DFT results

According to DFT-LDA, Ga$_{2}$CoFe (P4/mmm) (-3.6% uniaxial strain along [110]) has a magnetic moment per atom of 0.10 μB/atom. According to PBE+U, Li3Fe4SnO8 (P-1) has a magnetic moment per atom of 0.06 μB/atom. According to PBE+U, Mn7Fe4CuO16 (C222) has a magnetic moment per atom of 0.71 μB/atom. At the rSCAN level, Mn$_{6}$SiSnC$_{2}$ (P4/mmm) shows a magnetic moment per atom of 1.39 μB/atom. At the DFT-LDA level, MnP-type iron monophosphide (Pnma) shows a magnetic moment per atom of 0.00 μB/atom. At the DFT (PBE) level, Co$_{6}$CaSb$_{3}$As (P-6m2) shows a magnetic moment per atom of 0.00 μB/atom. According to PBE+U, SrB$_{2}$MnO$_{6}$ (R-3) has a magnetic moment per atom of 0.30 μB/atom. According to DFT-LDA, TaFeP$_{2}$I$_{2}$ (P-6m2) has a magnetic moment per atom of 0.19 μB/atom. According to DFT (PBE), CoCuLi$_{4}$O$_{4}$ (P2/m) (-1% biaxial strain in the (001) plane) has a magnetic moment per atom of 0.20 μB/atom. At the DFT (PBEsol) level, FeCu$_{2}$Ca$_{3}$O$_{6}$ (P4/mmm) (+0.5% biaxial strain in the (001) plane) shows a magnetic moment per atom of 0.27 μB/atom. According to DFT (PBEsol), RuFeAl2 (P4/mmm) (remark: doubtful) has a magnetic moment per atom of 0.24 μB/atom. At the SCAN level, Sr3FeN3 (P63/m) (on the lattice of Ba3FeN3) shows a magnetic moment per atom of 0.00 μB/atom. According to DFT (PBE), NiCu (Pmmn) has a magnetic moment per atom of 0.12 μB/atom. At the BLYP level, CuInCo$_{2}$ (Cm) shows a magnetic moment per atom of 0.61 μB/atom. At the DFT-LDA level, vanadium dioxide (P4$_{2}$/mnm) (on the lattice of SnO2) shows a magnetic moment per atom of 0.33 μB/atom. At the r2SCAN meta-GGA level, Co$_{2}$TeO$_{6}$ (P4$_{2}$/mnm) shows a magnetic moment per atom of 0.00 μB/atom.